Calculated properties

Crystal; Case; Theory; Remark; Result
(101) surface of α-cristobalite SiO2 with 4.9 Q³ silanols/nm²; "band of the skeletal bend at CH bonded to two C and Hf (mixed with the skeletal bend at Hf bonded to five C, two N and O; bend of CH bonded to two C and Hf; the higher in wavenumber of 2 such; 2 modes per cell) at the reacting site before the step O-Hf(C5H5)(NMe2)2* → O-HfH(C5H5)(NMe2)* + MeN=CH2 (earlier: HfCp(NMe2)3 binds at O-H and loses NMe2 as HNMe2), lateral cell size 1.6 nm²"; PBEsol; "not checked against measurements; rough, from few k-points"; in-plane IR intensity per cell (x + y) 2.1 km/mol
Si(001)-(2×1):H surface; band of the bend of SiH bonded to three Si (4 modes per cell) at the reacting site before the step BH3(g) + H* → BH2* + H2(g) (at a surface Si atom), lateral cell size 2.4 nm²; PBEsol; not checked against measurements; out-of-plane IR intensity per cell 0.3 km/mol